DFT results

## GdZnGaGe2 (P3m1), (0001) surface
PBEsol results
γ_surf: 0.8 J m-2

## hexagonal LaAc₃ (P6₃/mmc)
r2SCAN results
mean atomic volume: 45 Å3/atom

## AlSiTe (R-3m)
diffusion Monte Carlo on cohesion (with LDA's fixed nodes) results
cohesive energy E_coh from diffusion quantum Monte Carlo: 3.897 eV atom⁻¹

## rhombohedral TlBiSe₂ (thallium bismuth selenide) (R3̄m)
r²SCAN+rVV10 results
crystal density: 8.05 g cm⁻³
energy relative to competing phases: -48 meV/atom
cohesive energy of the solid: 3.08 eV atom⁻¹

## Na3Cu4S4 (Pbam)
r2SCAN results
crystal density: 3.88 g cm⁻³
energy relative to competing phases: -25 meV/atom
cohesive energy of the solid: 3.54 eV atom⁻¹
density of states at the Fermi energy: 0.29 per eV per atom

## epsilon-TiH2 (I4/mmm)
the RPA on formation and cohesion (on r²SCAN's orbitals) results
cohesive energy E_coh from ACFDT-RPA: 3.53 eV atom⁻¹
experiment: TiH2 (phase not stated): cohesive energy = 3.59 eV per atom

## tetragonal Ta₃Pd₇Au₂ (I4/mmm)
r2SCAN results
mean atomic volume: 16 Å3/atom

## hexagonal Fe₅Si₃ (P6₃/mcm)
PBEsol+DMFT at 600 K with a fixed double counting results
share of the density of states projected onto magnetic ions at the poorer gap edge in dynamical mean-field theory (0 if there is no gap or a wide band sets it): 0.00 %
average long-lived magnetic moment of the Fe atoms from DMFT: 0.98 μ_B

## tetragonal NdCdIn₂ (P4/mmm), (311) slab
r2SCAN results
workfunction: 3.5 eV

## antiperovskite Ti₃InC (Pm3̄m)
PBEsol+DMFT at 600 K with a fixed double counting, paramagnetic results
band gap of the paramagnetic state from DMFT: 0.0 eV
m*/m_band (DMFT): 1.26
DMFT Sommerfeld coefficient Cel/T per formula unit: 10.1 mJ/(mol K²)
largest equal-time local moment ⟨m_z²⟩^(1/2) from dynamical mean-field theory (DMFT): 1.61 μ_B
largest dynamically screened local magnetic moment along a single axis in the paramagnetic phase (DMFT): 0.17 μ_B

## tetragonal KAlTe₂ (I4/mcm)
r2SCAN results
magnetic moment: 0.0 μ_B/atom

## orthorhombic Cu₃InO₆ (Cmmm)
r²SCAN+U results
formation energy per atom: -0.9 eV atom⁻¹